First-principles data

At the r2SCAN with HSE06's shift level, glassy Si0.85P0.09Ba0.06O1.985 (remark: a learned potential made the glass) shows a computed Tauc gap of 7.21 eV and a refractive index at 633 nm of 1.477.